compound, system, method, remark, shortest N–N distance [Å], shortest d(N–Ni) [Å], shortest d(N–Al) [Å], shortest Ni–Ni distance [Å], shortest d(Ni–Al) [Å], shortest Al–Al distance [Å]
a-Ni36Al54N10, liquid-quenched, PBEsol, a learned potential made the glass, 2.64, 1.95, 1.81, 2.32, 2.21, 2.46